Calculated properties

Q: What does r²SCAN ΔSCF on r²SCAN+rVV10 geometries give for an N atom (in a molecule with no bond to the surface; bonded to 2 C and Ta; N-C 1.45 Å, N-Ta 1.97 Å) of intact adsorbed Ta(NMe2)5 on clean (110) surface of NiAl (adsorption density 1.08 nm⁻²) (remark: its lab check passed, but had no case like this; the hole is probably overscreened in this small cell; a charge-transfer final state, so the main line may lie higher)?
A: The E_B(N 1s) (E_F = 0, calibrated to one experimental line) is 398.77 eV.

Task: estimate the ωB97M-V/SMD//B3LYP-D4 result for the aqueous cleavage of the Si-H bond of Si-H at a corner of a ten-atom cage cut from silicon and capped with H, as on a (111) face (a cluster model of silicon) by water (helped by H3PO4) (explicit solvation by 3 further H2O, 1 mol dm⁻³ etchant, by an associative mechanism) (remark: this method missed its lab check).
Answer: electronic part (gas phase) of the Gibbs activation barrier at 25 °C 89.7 kJ mol⁻¹, implicit-solvent correction to the activation free energy at 25 °C 23.2 kJ mol⁻¹, zero-point energy contribution to the Gibbs free energy of activation at 25 °C -9.9 kJ mol⁻¹, thermal enthalpy correction to ΔG‡ (excluding ZPE) at 25 °C -1.6 kJ mol⁻¹ and ΔG‡ − ΔH‡ at 25 °C (entropic term, −TΔS‡) 60.4 kJ mol⁻¹

Task: estimate the DFT-HSE06 result for the Zn_Ga–Li_i center in beta-gallium(III) oxide in C2/m (charge +2, spin 1, on the Ga site with 4 O at a mean 1.84 Å, about Cs symmetry, nucleus: Ga with 6 O at 1.92 to 2.06 Å, 2.02 Å from the atom with the most spin, mean of 2 alike) (remark: the isotropic part lacks core polarization).
Answer: isotropic hf interaction constant a of ⁶⁹Ga -29.0 MHz and ⁶⁹Ga anisotropic hyperfine parameter b (A∥ = a + 2b) 0.21 MHz

Q: What does TASK on r²SCAN geometries give for InAlP2 (P-4m2) containing 1.4×10²¹ Zn atoms/cm³ in place of 12.5% of the In atoms (ordered alloy, periodically repeated neutral dopants, lattice constants fixed at the undoped r2SCAN values, no SOC) (remark: not checked against measurements)?
A: The energy of the conduction valley at 0.21 along Γ→Z above the CBM, undoped host is 0.113 eV, the doping-induced change in the energy of the conduction valley at 0.21 of the way along Γ→Z relative to the CBM is -0.025 eV, the E_C,R − E_CBM (undoped host) is 0.117 eV and the change on doping of the conduction-band valley energy at R relative to E_C is -0.020 eV.

Q: What does DFT-HSE06 give for a Cl_O center in cubic yttria in Ia-3 (charge 0, spin 1/2, about C1 symmetry, nucleus: Y with 6 O at 2.27 to 2.34 Å, 3.62 Å from the atom with the most spin) (remark: hardly checked against measurements for such a metal; the orbital term is left out, and may be large; the isotropic part lacks core polarization)?
A: The smallest-magnitude principal component of A(⁸⁹Y) is -21.6 MHz, the yttrium-89 principal hyperfine coupling of intermediate magnitude is -21.7 MHz and the largest-magnitude principal component of A(⁸⁹Y) is -25.8 MHz.

Q: What does DFT-r2SCAN give for an In atom (bonded to 5 O; 2.83 Å from the defect) at interstitial H (charge +1; as a hydroxyl; nearest metals In at 2.4 Å, In at 2.7 Å, In at 2.7 Å, In at 2.8 Å and In at 2.8 Å) in amorphous In2O3 (remark: not checked against measurements; a learned potential made the glass; without the cell's charged background, about 0.2 eV higher per unit of positive charge; with the core hole its sign may differ)?
A: The initial-state indium 1s core-electron binding energy minus its mean value in the film without defects is -0.28 eV and the In 1s BE shift (initial state only, same atom, defective minus pristine) is 0.14 eV.

Q: What does HSE06-D3(BJ)//r²SCAN+rVV10 give for the etch step (*O)SiF3 + HCl(g) → *OH + SiClF3(g) (HCl breaking the last Si-O back bond; once the site has reacted with 3 HF) on α-quartz SiO2(0001) (bare, siloxane-bridged surface, no silanols) (supercell cross-section 1.44 nm²) (remark: not checked against measurements)?
A: The adsorption energy E_ads before reaction (negative = exothermic) is -0.26 eV, the ΔE (separated reactants → separated products) is 0.36 eV, the rxn energy (sep. reactants → sep. products, best site found) is 0.26 eV, the ΔE (separated reactants → adsorbed products) is 0.01 eV and the desorption energy E_des of the volatile product is 0.35 eV.

Q: What does DFT-r2SCAN give for the Sc_Ga–Si_Ga center in wurtzite gallium nitride in P63mc (charge +1, C1 symmetry, local vibrational mode: the 2nd highest of 7, mainly a stretch of N-Si)?
A: The normalized kinetic energy distribution (KED) weight in the mode for a neighboring N atom 1.77 Å away from the defect's Si is 0.61, the fraction of the mode's kinetic energy localized on the defect's Si atom is 0.22 and the angle of the mode eigenvector to the crystallographic c axis at the defect's silicon atom is 75 °.

Q: What does r²SCAN+rVV10 give for a Mo_i center in Mg3CdTe4 in P-43m (ordered phase of the alloy) (remark: the spin is unsure; a lower state may be missing)?
A: The no. of unpaired e⁻ (charge +3) is 3, the no. of unpaired e⁻ (charge +2) is 4, the no. of unpaired e⁻ (charge +1) is 5, the no. of unpaired e⁻ (charge 0) is 4, the local magnetic moment on the Mo atom in charge state +3, within its PAW sphere is 2.64 Bohr magnetons and the local magnetic moment on the Mo atom in charge state +2, within its PAW sphere is 3.26 Bohr magnetons.

Task: estimate the DFT-HSE06 result for the Cl_O–O_i center in baddeleyite (zirconium dioxide) (charge -2, spin 1/2, on the O site with 3 Zr at a mean 2.09 Å, about C1 symmetry, nucleus: Zr with 7 O at 2.05 to 2.21 Å, 3.38 Å from the atom with the most spin) (remark: hardly checked against measurements for such a metal; much of the isotropic part may be the PAW potential's error; the isotropic part is numerically unsure by about 3 MHz; the orbital term is left out, and may be large; the isotropic part lacks core polarization).
Answer: ⁹¹Zr hyperfine interaction tensor eigenvalue closest to zero -4.48 MHz, ⁹¹Zr hyperfine interaction tensor eigenvalue of second-largest magnitude -6.07 MHz and ⁹¹Zr principal hyperfine coupling constant of largest magnitude -6.62 MHz

Q: What does HSE06 on r²SCAN geometries give for a Ga atom (bonded to 4 O; 3.38 Å from the defect) at an O vacancy with one H 2.2 Å away (charge -1; as H on metal; the missing O was bonded to 1 Ga and 2 Zn; the metals nearest to the vacant site are In at 1.6 Å, In at 1.8 Å, Ga at 2.5 Å, Zn at 2.6 Å and Zn at 3.2 Å) in amorphous 2:1:3 indium-gallium-zinc oxide (remark: such values missed their lab check; a learned potential made the glass; the structure isn't a minimum in HSE06; metals trap two of the electrons, and in HSE06 such forms are almost never as stable as charge +1; includes a lasting rearrangement of the glass)?
A: The ⁷¹Ga NMR quadrupolar coupling parameter C_Q is 7.8 MHz.

Q: What does DFT-HSE06 give for self-trapped holes (a peroxide at charge +2) in amorphous Ga-Zn oxide (Ga:Zn = 1:2) (VBM-site average, E_F = E_CBM, vs. defect-free film) (remark: a learned potential made the glass; not checked against measurements, and a related check on crystals missed)?
A: The defect formation energy E^f[X^q] for q = +2 is 4.33 eV.

Task: estimate the r²SCAN on HSE06 geometries result for the O_As–Si_Ga center in zinc-blende gallium arsenide in F-43m (charge +1, spin 1/2, about C1 symmetry, nucleus: Ga with 3 As at 2.40 to 2.42 Å, 4.14 Å from the atom with the most spin) (remark: this charge is never the stable one; the isotropic part lacks core polarization; in a test radical the isotropic part was over 25% off the all-electron value).
Answer: isotropic hf interaction constant a of ⁶⁹Ga 55.6 MHz and ⁶⁹Ga anisotropic hyperfine parameter b (A∥ = a + 2b) 16.7 MHz

Task: estimate the DFT-PBEsol result for diffusion of Mn within the plane of the Σ3 (112)/[1-10] symmetric tilt GB of FCC Cu (remark: the same calculation in r2SCAN missed its lab check).
Answer: activation energy Q for diffusion parallel to [1-10], incl. any defect formation 1.42 eV, activation energy Q for diffusion parallel to [11-1], incl. any defect formation 1.68 eV, activation energy difference relative to bulk diffusion, along the easiest direction -0.61 eV and activation energy in the easiest direction minus the bulk value, plus the segregation energy -0.70 eV

Task: estimate the r²SCAN+rVV10//rev-vdW-DF2 result for the surface reaction HCHO_ads → HCO_ads + H_ads on Ru(0001) with 2.9 × 10¹⁴ cm⁻² of preadsorbed PF3 (cell cross-section 1.02 nm^2) (remark: the same calculation in rev-vdW-DF2 missed its lab check on clean surfaces' barriers).
Answer: activation energy from the adsorbed reactant 0.15 eV, reverse barrier height, E_b,rev, from products at infinite separation on the surface 0.54 eV and transition-state energy relative to that on the clean surface, both referenced to the gas phase 0.01 eV

Q: What does DD-r²SCAN give for a complex of B at the Si position and vanadium at the Si position in 4H-silicon carbide in P63mc (global-minimum configuration found for each charge state) (remark: the pair may not be bound; not checked against measurements)?
A: The lowest diagonal component of the elastic dipole tensor in its principal axes, for charge state -2 and a Fermi level at the valence band edge (positive if it swells the crystal) is -1.0 eV, the P_2 (principal elastic dipole components ordered P_1 ≤ P_2 ≤ P_3, positive = expansive), q = -2, E_F = E_VBM is -0.8 eV and the largest eigenvalue of the defect force-dipole tensor at charge -2, with the Fermi level at the valence band edge (positive when the defect expands the lattice) is 3.2 eV.

Task: estimate the DFT-HSE06 result for the Lu_Hf–Cu_i center in baddeleyite-type hafnia (global-minimum configuration found for each charge state) (remark: not checked against measurements).
Answer: ΔV_rel (q = +2, E_F = E_V) 12.0 Å3, defect relaxation volume in charge state +2 at E_F = E_CBM 12.2 Å3, biaxial strain coefficient of the formation energy ((001) plane, tensile strain positive) in charge state +2, Fermi energy at the valence-band maximum -228 meV/% and slope of defect formation energy vs. tensile strain, uniaxial stress along [100], charge +2, Fermi level at the valence band edge -98 meV/%

Task: estimate the r²SCAN ΔSCF result for an O atom (neighbours Zn at 1.96 Å (which has 4 O), Zn at 2.00 Å (4 O), In at 2.14 Å (5 O), In at 2.35 Å (6 O)) in amorphous 5:1:6 indium-gallium-zinc oxide (pristine, quenched model 5) (remark: not checked against measurements; a learned potential made the glass).
Answer: oxygen 1s core-level binding energy minus its mean value in the film without defects 0.06 eV

Task: estimate the r²SCAN+rVV10 result for an S vacancy decorated with 2 H atoms in the interfacial region of amorphous HfO2 on monolayer WS2 (defect depth 1.5 Å from interface 1, host monolayer WS2) (remark: one site in one model; not checked against measurements).
Answer: total binding energy with respect to 2 isolated H atoms (positive = stable), with the charge state held at -1 5.09 eV, total binding energy with respect to 2 isolated H atoms (positive = stable), with the charge state held at -2 4.98 eV and binding energy (positive if bound) relative to 2 free H atoms (Fermi level at the CBM of monolayer WS2) 5.09 eV

Q: What does r²SCAN+rVV10//rev-vdW-DF2 give for the surface reaction HCOOH(ads) → HCO(ads) + OH(ads) on (CH3)3CN-covered Mo(110) (2.9 (CH3)3CN per nm²) (cell cross-section 1.75 nm^2) (remark: the same calculation in rev-vdW-DF2 missed its lab check on clean surfaces' barriers)?
A: The activation energy from the adsorbed reactant is 0.36 eV and the reverse barrier height, E_b,rev, from products at infinite separation on the surface is 1.85 eV.

Q: What does rev-vdW-DF2//r²SCAN+rVV10 give for the reaction Ti* + Hacnac(g) → Ti(acnac)* + H* (on O) (acnac = 4-iminopent-2-en-2-olate) at a top Ti atom (originally bonded to 5 O) on anatase TiO2(101) without adsorbates (1.55 nm^2 surface supercell) (remark: not checked against measurements; a state may be metastable)?
A: The ΔE_uptake of the ligand is -1.12 eV.

Task: estimate the r²SCAN ΔSCF on r²SCAN+rVV10 geometries result for a Cl atom (in Cl2Hf; bonded to Hf, and to Ta of the surface; one of 2 alike) of reacted HfCl4 (split into Cl2Hf (on Ta) and 2 × Cl (on Ta)) on bare θ-TaN(0001), ending in Ta (adsorption density 1.12 nm⁻²) (remark: not checked against measurements; the surface is metastable, as it has a lower form; other products may be lower).
Answer: ΔBE(Cl 2p3/2) vs. Cl bonded to Hf in HfCl4(g) (adsorbate-free surface work function Φ added) -1.92 eV, Cl 2p3/2 BE shift, initial-state part (adsorbate-free surface WF added, reference: Cl bonded to Hf in gas-phase HfCl4) 0.59 eV and Cl 2p3/2 BE shift due to final-state effects, referenced to Cl bound to Hf in HfCl4 vapor (WF of the adsorbate-free surface added to the BE) -2.51 eV

Task: estimate the r²SCAN molecular dynamics result for the recoil ejection of H2O from the surface of rearranged form of amorphous Al2O3 with OH, then modified (added HF: 5.4 per nm²) (kick along the outward normal to the group H2O as a whole, which has no covalent bonds to the surface and whose O lies 0.96 Å below the highest atom, 1.11 nm² cell at 0 K, one trajectory after a recoil of 1.136 eV) (remark: may be off, as the trajectory didn't conserve energy well; a learned potential made the glass).
Answer: PE gain (t = 155.8 fs) 0.93 eV

Task: estimate the harmonic transition-state theory on r²SCAN+rVV10//rev-vdW-DF2 result for the decomposition of chemisorbed or physisorbed CH2C(C)NH2 to surface-bound CHC(C)NH2 and H on Co/Si-terminated CoSi2(110) (remark: the same calculation in rev-vdW-DF2 missed its lab check on barriers).
Answer: log10 k_f(200 °C) in s⁻¹ 9.2, log10 k_f(300 °C) in s⁻¹ 10.1, log10 k_f(400 °C) in s⁻¹ 10.7 and log10 of the reverse rate constant in s⁻¹ at 300 °C, per site at unit coverages 9.3